First-principles data

PBE0-D3(BJ)//ωB97X-D3(BJ) predicts that the gas-phase reaction MoH2Cp2 + SiH3OSiOSiH3 → MoH(SiH(OSiH3)2)Cp2 (second reactant: a molecular model of a twofold Si, which is a silylene; surface modeled: silica) (remark: not checked against measurements) has a 298 K activation enthalpy for the singlet channel measured from the separated-reactant asymptote of -14.1 kJ/mol.

RPBE + defect scattering theory gives the Ta<sub>W</sub> defect in W [Im-3m] (remark: spin-orbit coupling would change it) a specific residual resistivity (dilute limit) of 0.415 μΩ cm per at.%.

HSE06 on r2SCAN+rVV10 geometries gives an m-Hf<sub>0.5</sub>Zr<sub>0.5</sub>O<sub>2</sub> (-111) slab in vacuum (P21/c, 2 cation layers) (Hf and Zr in alternate planes, in-plane lattice relaxed, with areas as cut, bare) (remark: not checked against measurements; the k-mesh can miss a band edge) an ionisation energy I measured to the upper of the slab's two vacuum levels of 8.00 eV, a lower of the two faces' vacuum levels minus the valence band edge energy of 7.86 eV, a depth of the conduction band minimum below the higher of the two surface vacuum levels of 2.27 eV, an E<sub>EA</sub> on the low-vacuum-level side of the slab of 2.13 eV and a calculated band-gap energy (counting any surface states) of 5.7 eV.

harmonic transition-state theory on optB88-vdW//rev-vdW-DF2 gives SiClCH₃* dissociation to CH₃* + SiCl* on CoSi₂(111)-Si (remark: the same calculation in rev-vdW-DF2 missed its lab check on barriers) a log10 of the rate constant of the forward reaction in s⁻¹ at 200 °C of -2.0, a log10 of the rate constant of the forward reaction in s⁻¹ at 300 °C of 0.6, a log10 of the rate constant of the forward reaction in s⁻¹ at 400 °C of 2.4 and a log10 of the reverse reaction rate per site in s⁻¹ at unit coverages and 300 °C of 3.2.